1. Co2 Ni1 W1 (I4/mmm, No. 139): r²SCAN per-atom electron population of the occupied W(5d) states 5.1, mean energy of the filled tungsten 5d states measured from the Fermi level -3.47 eV, per-atom electron population of the occupied Co(3d) states 7.8, mean energy of the filled cobalt 3d states measured from the Fermi level -2.47 eV, per-atom electron population of the occupied Ni(3d) states 8.8, mean energy of the filled nickel 3d states measured from the Fermi level -2.28 eV
2. MgZrPdCu (F-43m): r²SCAN nearest-neighbour bond length d(Mg–Cu) 2.79 angstrom, nearest-neighbour bond length d(Mg–Pd) 2.79 angstrom, nearest-neighbour bond length d(Zr–Pd) 2.79 angstrom
3. La4Pd12Cu (Im-3m): r²SCAN EFG tensor eigenvalue Vzz for La -1.92 ×10²¹ V/m², La quadrupolar asymmetry parameter ηQ 0.00, modulus of the lanthanum nuclear quadrupole coupling e²Qq/h 9.56 MHz, max. NQR freq. (La) 2.05 MHz, EFG tensor eigenvalue Vzz for Cu 0.00 ×10²¹ V/m²
4. NiAuSn2 (P-3m1): r²SCAN Ni 3d PDOS at EF (states/eV/Ni atom) 0.67, Au 5d PDOS at EF (states/eV/Au atom) 0.15, Sn 5s PDOS at EF (states/eV/Sn atom) 0.067, Sn 5p PDOS at EF (states/eV/Sn atom) 0.40
5. Ag2 Li1 Nb1 Se4 (P-42m, No. 111): r²SCAN+rVV10 m* of holes parallel to the (001) plane 0.51 m_e, hole effective mass along c 8.0 m_e
6. Al1 Ni1 Ti1 Zn1 (F-43m, No. 216): r²SCAN unscreened Drude plasma frequency ħω_p 4.46 eV, lowest plasmon energy 15.67 eV, percentage of solar radiation absorbed by an opaque slab 49 %, T_lum (film thickness 10 nm) 29 %, interband ε2 averaged over 800–2500 nm 19
7. RbHCl (P21/c): r²SCAN+rVV10 V/N 29.9 Å^3/atom
8. Cs1 F12 Sc3 Tl2 (R-3m, No. 166): r²SCAN shifted to the HSE06 gap + spin-orbit coupling refractive index for 589 nm light polarised normal to the c axis 1.57, refractive index nc at 589 nm 1.61
9. As2 Ca1 Ni1 (Cmcm, No. 63): r²SCAN density of states at the Fermi level 0.36 per eV per atom
10. AuZnSn2 (R3m): r²SCAN intensity reflection coefficient at 450 nm 77 %, intensity reflection coefficient at 550 nm 73 %, intensity reflection coefficient at 633 nm 73 %, intensity reflection coefficient at 650 nm 72 %
11. Rh9 Ta2 Ti1 (P4/mmm, No. 123): r²SCAN shear modulus 159 GPa, Young modulus 399 GPa, Poisson's ratio 0.26, ρ 13 g cm⁻³, bulk modulus 274 GPa, elastic anisotropy (universal index) 0.35
12. Mn1 Rh2 Si1 (P4/mmm, No. 123): r²SCAN nearest-neighbour bond length d(Rh–Mn) 2.58 angstrom, nearest-neighbour bond length d(Rh–Si) 2.58 angstrom